Simulation summary

| crystal | symmetry | theory | atomic volume [Å3/atom] |
|---|---|---|---|
| LiCr2F6 (lithium chromium fluoride) | C2/c | r2SCAN | 11.0 |
| TlWF7 (thallium tungsten fluoride) | R3 | r2SCAN+rVV10 | 14.3 |
| CoFeTeO6 | P42nm | r2SCAN+U | 10.6 |
| MnF6 (manganese fluoride) | P-1 | r2SCAN+U+rVV10 | 12.0 |